Q: What does r²SCAN+rVV10 with HSE06 band edges give for Sb (0001) on a LiF (001) substrate?
A: The electron barrier is 6.86 eV.

Q: What does DFT (r2SCAN) give for orthorhombic Hf2Sn [Pnma]?
A: The work of adhesion to Cu(111) by r2SCAN is 2.35 J/m², the energy of the interface with Cu(111) by r2SCAN is 0.97 J/m² and the wetting ratio with Cu(111) by r2SCAN is 0.749.

Task: estimate the r²SCAN+rVV10 result for SmSF (001) (P4/nmm) deposited on WO3 (001) (P4/nmm).
Answer: work of separation 0.527 J/m², shortest distance across 2.45 Å and interface dipole 0.725 eV

Task: estimate the DFT (r2SCAN) result for an AgIr gate electrode on amorphous ZrO2 (remark: a learned potential made the glass).
Answer: work function of the parted electrode 4.12 eV and unrelaxed work of separation 0.649 J/m²

Task: estimate the HSE06 with r²SCAN's spin-orbit shift result for 1L-HfSe2/1L-MoTeSe.
Answer: calculated lower sheet's gap 1.59 eV and calculated upper sheet's gap 1.13 eV

Task: estimate the r²SCAN+rVV10 with HSE06 band edges result for ZnSe (100) (F-43m) with an Ag2F (10-10) (P-3m1) overlayer, fit 2 (remark: this method failed a lab check: a barrier's change between two metals on one substrate).
Answer: electron barrier 1.12 eV and hole barrier 1.22 eV

Task: estimate the r²SCAN+rVV10 result for TiN (100) (Fm-3m) deposited on LaSF (001) (P4/nmm) (remark: this method failed a lab check: work of separation).
Answer: work of separation 0.689 J/m²

Q: What does r²SCAN+rVV10 give for Ca (111) (Fm-3m) deposited on CaSnF6 (01-12) (R-3) (remark: this method failed a lab check: work of separation)?
A: The work of separation is 4.99 J/m².

Task: estimate the r²SCAN+rVV10 result for Hf (0001) (P6_3/mmc) deposited on SrSb2O6 (11-20) (P-31m).
Answer: shortest distance across 1.98 Å and interface dipole 0.292 eV

Q: What does r²SCAN+rVV10 give for F-43m BN(110) on I41/a SrWO4(112)?
A: The work of separation is 0.902 J/m², the shortest distance across is 1.48 Å and the interface dipole is 1.35 eV.

Task: estimate the r²SCAN+rVV10 with HSE06 band edges result for GeO2 (100) (P4_2/mnm) with a Ti2AlN (10-10) (P6_3/mmc) overlayer (remark: this method failed a lab check: a barrier's change between two metals on one substrate).
Answer: electron barrier -0.134 eV and hole barrier 3.88 eV

Q: What does r²SCAN+rVV10 give for Ru (0001) (P6_3/mmc) deposited on Si2CN4 (100) (Aea2) (remark: this method failed a lab check: work of separation)?
A: The work of separation is 2.04 J/m².

Task: estimate the r²SCAN+rVV10 result for ZrTe2 (0001) (P-3m1) deposited on PbTiO3 (100) (P4mm).
Answer: shortest distance across 3.18 Å and interface dipole -0.101 eV

Task: estimate the r²SCAN+rVV10 with HSE06 band edges result for the PbF2 (111) (Fm-3m)/ThOTe (001) (P4/nmm) interface.
Answer: valence offset (film less substrate) -3.11 eV and conduction offset (film less substrate) 1.78 eV

Q: What does r²SCAN+rVV10 with HSE06 band edges give for CaTa4O11 (10-12) (P6_322) with a Cd (10-10) (P6_3/mmc) overlayer (remark: this method failed a lab check: a barrier's change between two metals on one substrate)?
A: The electron barrier is 1.10 eV and the hole barrier is 3.85 eV.

Q: What does r²SCAN+rVV10 give for KYS2 (0001) (R-3m) deposited on Si (110) (Fd-3m), fit 2?
A: The work of separation is 0.345 J/m², the shortest distance across is 3.35 Å and the interface dipole is -3.00 eV.